Calculated properties

We ran r²SCAN on a-InGaZnO4 containing one V_O (64 sampled sites that can trap electrons, Fermi level at the conduction band minimum) (remark: a learned potential made the glass; not checked against measurements) and found that its fraction of sites with thermodynamically stable charge state +2 is 84 % and its fraction of sites with thermodynamically stable charge state 0 is 16 %.